DFT results

Compound; Space group; Case; Functional; Result
In1 N3 Sc1 Y1; #156; under +4.5% shear between [11-20] and [1-100]; r²SCAN; calculated minimum direct band gap 2.211 eV
Au1 Cs2 F6 Ti1; #225; at p = 3 GPa; PBEsol; calculated bandgap energy 0.00 eV
B2 IrAl; -; -; LDA; "mean carrier speed at the Fermi energy 4.012 10⁵ m/s; Voigt–Reuss–Hill shear modulus 102.2 GPa; Hill Young's modulus EH 271.0 GPa; elastic tensor component C11 344.4 GPa; elastic tensor component C12 217.3 GPa; elastic tensor component C44 140.5 GPa"
PbFI; -; sheet, -1.5% biaxial strain in its plane; PBE; ionization potential (IP) 6.48 eV